Q: What does r2SCAN+rVV10 give for Cl₂ adsorbate on dimerized Si₀.₅Ge₀.₅(100), 2×1 reconstruction, every dimer atom carrying exactly one Cl (molecular adsorption, coverage 0.82 nm⁻²) (remark: not checked against measurements; one random arrangement of the alloy; at best metastable, as a reacted form is lower in r2SCAN+rVV10)?
A: The adsorption energy, defined as E(adsorbate/surface) − E(surface) − E(free adsorbate) is -0.21 eV.

Q: What does RPA+rSE@PBEsol//r2SCAN+rVV10 give for SiCl4 adsorbed on a free monolayer of WS2 (coverage 0.72 per nm², intact) (remark: not checked against measurements)?
A: The adsorption energy, defined as E(adsorbate/surface) − E(surface) − E(free adsorbate) is -0.38 eV.

Q: What does r2SCAN+rVV10//rev-vdW-DF2 give for CO adsorbed on the (010) surface of ScSi with mixed Sc/Si termination (lattice parameters c < a < b) (remark: the same calculation in rev-vdW-DF2 missed its lab check; the program warned about an electronic state)?
A: The energy of adsorption (negative = exothermic) is -1.74 eV and the ΔE_form with CH₄, H₂O and H₂ gases as the energy reference is 1.33 eV.

Task: estimate the RPBE-D3//r2SCAN+rVV10 result for Si(100)-(2×1) with one H on each dimer atom and adsorbed TaCl₅ (molecular adsorption, coverage 0.85 nm⁻²) (remark: not checked against measurements).
Answer: adsorption energy, defined as E(adsorbate/surface) − E(surface) − E(free adsorbate) -0.71 eV

Q: What does r2SCAN+rVV10 in VASP give for distorted cubic TaN(100), bare, with adsorbed H₂O₂ (molecular adsorption, coverage 0.65 nm⁻²) (remark: this method missed its lab check; the thin slab distorts; the surface is metastable, as it has a lower form; at best metastable, as a reacted form is lower in r2SCAN+rVV10)?
A: The adsorption energy, defined as E(adsorbate/surface) − E(surface) − E(free adsorbate) is -1.23 eV.

Task: estimate the HSE06-D3//r2SCAN+rVV10 result for Ge(NMe2)4 adsorbed on hydroxylated α-Al2O3(0001), with 15.3 bridging OH per nm² (molecular adsorption, coverage 0.73 nm⁻²) (remark: not checked against measurements).
Answer: adsorption energy, defined as E(adsorbate/surface) − E(surface) − E(free adsorbate) -1.07 eV

Q: What does HSE06-D3//r2SCAN+rVV10 give for hydroxylated monoclinic HfO₂(-111) with 2.3 terminal OH, 2.3 bridging OH and 2.3 H₂O per nm², with GeH₄ adsorbed (molecular adsorption, coverage 0.76 nm⁻²) (remark: not checked against measurements)?
A: The adsorption energy, defined as E(adsorbate/surface) − E(surface) − E(free adsorbate) is -0.45 eV.

Task: estimate the RPBE//rev-vdW-DF2 result for cyclic CH(SiH₃)CHCHCHCH adsorbed on Si-terminated CoSi₂(111) (remark: the same calculation in rev-vdW-DF2 missed its lab check).
Answer: energy of adsorption (negative = exothermic) 0.42 eV and ΔE_form with SiH₄, CH₄ and H₂ gases as the energy reference 7.09 eV